At the DFT-HSE06 level, La_Al near the a-Al2O3/a-InGaZnO4 interface (at a depth of 0.7 Å in amorphous InGaZnO4 from interface 2, 4-fold coordinated by O) (remark: one site in one model; shallow levels aren't counted; includes a wider rearrangement of the stack) shows a q for E_VBM ≤ EF ≤ E_CBM in a-InGaZnO4 of 0.00 e.